Pt(001) on BaO(001) (rock salt structure) | r2SCAN+rVV10 | interface spacing 2.54 Å